Computed values

1. Sr2Pd9Al16 (space group Immm): r²SCAN resistivity–mean free path product along the worst axis 50.2 ×10⁻¹⁶ Ω m²
2. CaCuZnGa2 (space group I-4m2): r²SCAN resistivity–mean free path product along the worst axis 10.6 ×10⁻¹⁶ Ω m²
3. Sr3Mg4Ga4 (space group Immm): r²SCAN resistivity–mean free path product along the worst axis 23.5 ×10⁻¹⁶ Ω m²
4. Nd2Fe15Co2 (space group R-3m): r²SCAN resistivity–mean free path product along the worst axis 18.9 ×10⁻¹⁶ Ω m², transport spin polarization P_t 67 %
5. Ba2CaIr4Ge4 (space group Cmcm): r²SCAN resistivity–mean free path product along the worst axis 93.6 ×10⁻¹⁶ Ω m²
6. La2Rh2Sn (space group C2/c): r²SCAN resistivity–mean free path product along the worst axis 27.9 ×10⁻¹⁶ Ω m²
7. Yb3Re2O10 (space group C2/m): r²SCAN resistivity–mean free path product along the worst axis 150 ×10⁻¹⁶ Ω m², transport spin polarization P_t -99 %
8. NaCuCoO4 (space group P2/m): r2SCAN+U resistivity–mean free path product along the worst axis 325 ×10⁻¹⁶ Ω m², transport spin polarization P_t 100 %
9. Y4MgCu5 (space group P4/mmm): r²SCAN resistivity–mean free path product along the worst axis 16.8 ×10⁻¹⁶ Ω m²
10. MoRh2B4 (space group Immm): r²SCAN resistivity–mean free path product along the worst axis 23.2 ×10⁻¹⁶ Ω m²
11. HfPdIn (space group P-62m): r²SCAN resistivity–mean free path product along the worst axis 219 ×10⁻¹⁶ Ω m²
12. Ba2Mg2Ag (space group C2/c): r²SCAN resistivity–mean free path product along the worst axis 39.4 ×10⁻¹⁶ Ω m², transport spin polarization P_t -10 %
13. YRuAl (space group Pbcm): r²SCAN resistivity–mean free path product along the worst axis 28.4 ×10⁻¹⁶ Ω m²
14. MgAg2ZnIn (space group P3m1): r²SCAN resistivity–mean free path product along the worst axis 13.4 ×10⁻¹⁶ Ω m²
15. Y2Zn2Al (space group Cmmm): r²SCAN resistivity–mean free path product along the worst axis 20.4 ×10⁻¹⁶ Ω m²
16. Nb2CoB2 (space group Immm): r²SCAN resistivity–mean free path product along the worst axis 24.3 ×10⁻¹⁶ Ω m²
17. Sc2PdGe2 (space group P4/mbm): r²SCAN resistivity–mean free path product along the worst axis 23.2 ×10⁻¹⁶ Ω m²
18. Sc2HfCo (space group Cmcm): r²SCAN resistivity–mean free path product along the worst axis 84.6 ×10⁻¹⁶ Ω m²
19. Mg14ZrCu (space group Amm2): r²SCAN resistivity–mean free path product along the worst axis 30.6 ×10⁻¹⁶ Ω m²
20. Nb6TeSe2 (space group C2/m): r2SCAN+rVV10 resistivity–mean free path product along the worst axis 42.1 ×10⁻¹⁶ Ω m²
21. Y2Cu4GaSi3 (space group P-4m2): r²SCAN resistivity–mean free path product along the worst axis 18.3 ×10⁻¹⁶ Ω m²
22. ZrNiPdAl (space group P-3m1): r²SCAN resistivity–mean free path product along the worst axis 17.2 ×10⁻¹⁶ Ω m²
23. Nb2CoSi2 (space group Immm): r²SCAN resistivity–mean free path product along the worst axis 20.8 ×10⁻¹⁶ Ω m², transport spin polarization P_t 0.0 %
24. Ag6AuZn2 (space group C2/m): r²SCAN resistivity–mean free path product along the worst axis 12.9 ×10⁻¹⁶ Ω m²